[r2SCAN+rVV10] AsH3 adsorbed on α-cristobalite SiO2(101) with 4.9 Si-CH3 per nm², adsorbed as the whole molecule, 0.61 per square nanometre: net Bader charge on the adsorbate = 0.01 e, vacuum level shift on adsorption = 0.07 eV
[rev-vdW-DF2//r2SCAN+rVV10] HBr adsorbed on the hydroxylated anatase TiO2 (001) surface (4.7 terminal OH nm⁻²), adsorbed as the whole molecule, 0.78 per square nanometre (remark: not checked against measurements; the real surface's reconstruction is left out; at best metastable, as a reacted form is lower in r2SCAN+rVV10): adsorption energy (negative if bound) = -0.40 eV
[r2SCAN+rVV10] gallium-doped tetragonal ZrO2 (space group P42/nmc) with Ga on 6.25% of its cation sites and compensating vacancies on 1.56% of its O sites, fully relaxed Zr30Ga2O63 supercell, one special quasi-random structure: mean Bader charge of Ga = 1.99 e, mean Bader charge of Zr = 2.69 e, mean Bader charge of O = -1.35 e
[scalar-relativistic MP2] pair of neutral Mg and Sn atoms in vacuum, lowest state found, E(AB) − E(A) − E(B) (remark: not checked against measurements): interaction energy (0.2 Å apart) = 10716.5 eV, interaction energy (0.25 Å apart) = 6595.9 eV, interaction energy (0.3 Å apart) = 4372.5 eV, interaction energy (0.35 Å apart) = 3050.2 eV, interaction energy (0.4 Å apart) = 2166.4 eV, interaction energy (0.45 Å apart) = 1558.0 eV
[ωB97M-V//PBE0-D3(BJ) in PySCF] gas-phase reaction B(nBu)Cl2 → BHCl2 + C4H8, C4H8: 1-butene (remark: not checked against measurements): reaction enthalpy at 298 K = 137.7 kJ/mol
[ωB97X-D3(BJ)] the gas-phase ligand exchange SiH2Cl2 + SiH2Cl2 → SiHCl3 + SiH3Cl: reaction entropy at 298 K and 1 bar = -8.9 J/(mol K), zero-point contribution to the reaction enthalpy = -1.6 kJ/mol
[PBEsol on r2SCAN+rVV10 geometries] periodic stack of TiO2 and SnO2 (001) layers sharing one rutile lattice, period of 3 + 3 cation planes, relaxed to zero stress, Amm2 symmetry, axes referred to ideal rutile with a ≤ b (remark: this method missed its lab check): optical permittivity along a = 5.58, optical permittivity along b = 5.58, optical permittivity along c = 6.21
[PBE0-D3(BJ)//ωB97X-D3(BJ)] electron-impact ion-pair formation from gas-phase PbBr2 giving PbBr⁺ and Br⁻ (remark: not checked against measurements): thermochemical threshold energy at 0 K = 6.99 eV
[a collision-limit estimate on CCSD(T)//PBE0-D3(BJ) with Lindemann falloff] gas-phase reaction Al(N(CH3)2)2(MeCp) → Al(N(CH3)2)2 + MeCp (remark: not checked against measurements): log10 of an upper bound on the rate constant in s⁻¹ (300 °C, in 100 Pa of N2) = -7.7
[RPBE//r2SCAN+rVV10] otherwise clean Si(001)-2×1, reaction SiH3* → SiH2* + H* (decomposition of an adsorbed fragment; the group's H moves to a surface Si atom that is three or more bonds from its site, and its Si atom bonds to a surface Si atom that is two bonds from its site) at the two atoms of one dimer (Ge-SiH3 and Ge-H), 2.36 nm² cell (remark: r2SCAN+rVV10 missed its lab check on barriers; a bare dimer is flat rather than buckled in some state; a lower path may exist; a spin crossing wasn't calculated): activation barrier = 1.08 eV, reverse barrier = 1.40 eV
[r2SCAN] low-density non-crystalline InGaZnO4 (mass density 4.75 g/cm³), O atom (neighbours Ga at 1.84 Å (which has 3 O), Zn at 1.92 Å (4 O), In at 2.08 Å (5 O); 2.85 Å from the defect) at an O vacancy (charge +1; the missing O was bonded to 2 In and 1 Ga; nearest metals In at 1.8 Å, Ga at 2.0 Å, Zn at 3.0 Å, In at 3.1 Å and Ga at 3.4 Å) (remark: a learned potential made the glass; this form is never the stable one in HSE06): net s spin on the atom (in its PAW sphere) = 0.004 electrons, net p spin on the atom (in its PAW sphere) = 0.060 electrons
[HSE06 on r2SCAN geometries] amorphous In-Ga-Zn-O (In:Ga:Zn = 2:2:1), O atom (bonded to 3 In and 1 Zn; 2.64 Å from the defect) at interstitial H (charge -1; as H on metal; nearest metals In at 1.8 Å, In at 2.0 Å, Ga at 2.8 Å, In at 3.1 Å and Zn at 3.2 Å) (remark: such values missed their lab check; a learned potential made the glass; usually not the lowest form at this charge): quadrupole coupling C_Q of ¹⁷O = 2.57 MHz
[RPBE//rev-vdW-DF2] the reaction cyclo[CCCH2CHCCCHCH2]* → CCHCH2CCCH2CHC* on Ir(211) (remark: not checked against measurements): reaction energy (each species adsorbed separately) = -0.13 eV
[transition-state theory on rev-vdW-DF2//r2SCAN+rVV10 (no better than guessing on published processes)] bare Mo(110) versus amorphous SiO2 with 4.1 OH per nm², initial uptake of HfCl4 after the inhibitor acetic acid (100 Pa; a full layer wherever it stays), precursor at 10 Pa (remark: this method missed its lab check on sticking probabilities; first steps on ideal surfaces, not a film's selectivity; one patch of a glass that a learned potential made; the slab has a lower form; this approach missed its lab check on selectivity; uptake on SiO2 may be too low): log10 of the uptake rate on Mo(110) over that on SiO2 (150 °C) = 5.4
[ωB97M-V//ωB97X-D3(BJ)] gaseous Ni(CH3)Cl (remark: the singlet is spin-contaminated, so the true gap may be twice this): energy of the singlet relative to the triplet = 41.3 kJ/mol
[r2SCAN+rVV10] NiCp2 adsorbed on Si(100)-(2×1), with one H on each dimer atom, coverage 0.85 per nm², intact (remark: at best metastable, as a reacted form is lower in r2SCAN+rVV10): shortest nonbonded distance from adsorbate Ni to surface H = 3.27 Å
[ωB97M-V//ωB97X-D3(BJ)] gaseous CuCp(C2Me2), name: (2-butyne)(cyclopentadienyl)copper (remark: the ion is at best metastable): C 2p share of the extra electron's orbital in the relaxed anion = 63 %, Cu 4s share of the extra electron's orbital in the relaxed anion = 17 %, C 2s share of the extra electron's orbital in the relaxed anion = 8 %, H 1s share of the extra electron's orbital in the relaxed anion = 7 %, share of the extra electron's orbital in the relaxed anion that lies outside the free atoms' occupied shells = 4 %, root-mean-square radius of the extra electron's orbital in the relaxed anion = 2.0 Å
[HSE06] beta-silicon nitride, Na-on-Si substitution (remark: the host's gap may be too narrow): transition level above valence band (0/-1) = 0.99 eV, transition level below conduction band (0/-1) = 4.77 eV, transition level above valence band (-1/-2) = 1.71 eV, transition level below conduction band (-1/-2) = 4.06 eV, transition level above valence band (-2/-3) = 2.30 eV, transition level below conduction band (-2/-3) = 3.46 eV
[LAK on r2SCAN geometries] amorphous Ga-Zn-O with Ga:Zn = 2:1, Zn atom (neighbours O at 1.98, 1.99, 2.12, 2.12 and 2.27 Å; nearest metal Zn at 2.85 Å; 2.8 Å from the defect) at interstitial H (charge 0; as H on metal; nearest metals Zn at 1.7 Å, Ga at 1.9 Å, Ga at 2.6 Å, Zn at 2.8 Å and Ga at 3.4 Å) (remark: a learned potential made the glass; the structure isn't a minimum in HSE06; this form is never the stable one in HSE06): net s spin on the atom (in its PAW sphere) = -0.001 electrons, net p spin on the atom (in its PAW sphere) = -0.001 electrons, net d spin on the atom (in its PAW sphere) = 0.000 electrons
[ωB97X-D3(BJ)] gaseous SnH2Ph⁺, singlet, cation of: dihydrido(phenyl)tin: Sn-H distance (center to ligand) = 1.686 Å, Sn-C distance (center to ligand) = 2.040 Å, C-Sn-H angle = 121 degrees, H-Sn-H angle = 118 degrees
[DD-RSH-CAM] YAl3N4 (Cm, no. 8), S-on-N substitution, ordered-alloy cell, site 2a, Al coordination number 4, mean interatomic distance to these Al atoms 2.02 Å: distance from the S atom to its nearest neighbour, Al (charge +1) = 2.33 Å, displacement of the S atom from the lattice site (charge +1) = 0.07 Å
[PBE0-D3(BJ)/SMD//B3LYP-D4 with no outer waters] aqueous equilibrium [Ni(H2O)6]²⁺ + P2O7⁴⁻ ⇌ [Ni(P2O7)(H2O)4]²⁻ + 2 H2O, ligand, in any protonation state: pyrophosphate (remark: the same calculation in ωB97M-V/SMD missed its lab check; the method's mean absolute error on like measurements is 8.8 log units): log10 of the binding constant at 25 °C = 29.6
[harmonic transition-state theory on r2SCAN+rVV10//rev-vdW-DF2] surface reaction AlF2_ads → AlF_ads + F_ads on single-crystal Mo(321) (remark: the same calculation in rev-vdW-DF2 missed its lab check on barriers): log10 of the forward rate constant in s⁻¹ (200 °C) = 11.6, log10 of the forward rate constant in s⁻¹ (300 °C) = 11.7, log10 of the forward rate constant in s⁻¹ (400 °C) = 11.8, log10 of the backward rate constant in s⁻¹ (300 °C, per site at unit coverages) = 8.6
[LAK + Boltzmann transport with a constant relaxation time] V3GeC (Cmcm), r2SCAN structure, axes a < c < b (remark: the same calculation in r2SCAN missed its lab check on Hall coefficients for a constant mean free path; so anisotropic that a polycrystal's value can lie far from the mean): ordinary weak-field Hall coefficient at 295 K (negative if electron-like) (field along a) = -1.73 ×10⁻¹⁰ m³/C, ordinary weak-field Hall coefficient at 295 K (negative if electron-like) (field along b) = -0.566 ×10⁻¹⁰ m³/C, ordinary weak-field Hall coefficient at 295 K (negative if electron-like) (field along c) = -8.10 ×10⁻¹⁰ m³/C, ordinary weak-field Hall coefficient at 295 K (negative if electron-like) (averaged over directions) = -3.46 ×10⁻¹⁰ m³/C